Within HSE06, N replacing O near the interface of an amorphous Al2O3 layer on amorphous InGa3Zn2O8 (at a depth of 0.2 Å in amorphous InGa3Zn2O8 from interface 1, with 1 Al, 1 Ga and 1 Zn nearest neighbors) (remark: one site in one model; a nearby site is lower; a lower state of another sort isn't counted; includes a wider rearrangement of the stack; not converged with the cell's size; this method missed its lab check) is found to have an E(+4/+3) − E_V, with E_V of amorphous InGa3Zn2O8 of 1.40 eV, an E_c − E(+4/+3), amorphous InGa3Zn2O8 of 1.46 eV, an E(+4/+3) − E_V, with E_V of amorphous Al2O3 of 1.14 eV, an E_c − E(+4/+3), amorphous Al2O3 of 4.29 eV, an E(+3/+2) − E_V, with E_V of amorphous InGa3Zn2O8 of 1.76 eV and an E_c − E(+3/+2), amorphous InGa3Zn2O8 of 1.10 eV.
C replacing O near the interface of an amorphous HfO2 layer on amorphous InGa3Zn2O8 (distance from interface 1 into the amorphous HfO2: 0.1 Å) was studied in TASK (remark: one site in one model; one charge is only metastable; includes a wider rearrangement of the stack; its depth differs with its charge; the same calculation in HSE06 missed its lab check), where its E(+4/+3) − E_V, with E_V of amorphous InGa3Zn2O8 equals 3.36 eV, its E(+2/+1) − E_V, with E_V of amorphous InGa3Zn2O8 equals 3.30 eV and its E(+2/-2) − E_V, with E_V of amorphous InGa3Zn2O8 equals 2.88 eV.